Calculated properties

SnGaNaO$_4$ (space group I-4, no. 82); DFT (LDA) (remark: doubtful: it relaxed to a cell whose proportions differ from the given one's by over 8%); lowest ω$_{opt}$(Γ) (< 0 if imaginary): 153.5 cm⁻¹
AlScGe (space group Cmcm, no. 63); DFT-PBEsol; DOS within ~0.2 eV of E$_F$: 0.311 states/eV per atom; unscreened plasma energy averaged over polarisation directions: 3.914 eV; orientation-averaged ρλ product: 19.78 10⁻¹⁶ Ω m²